{"formula": "cerium sulfide CeS2", "sg": "#129", "case": "(100) surface plane, 16.0 Å thick layer", "xc": "HSE06", "remark": "doubtful: this k-mesh is coarse for a metal", "ionization energy [eV]": 6.8}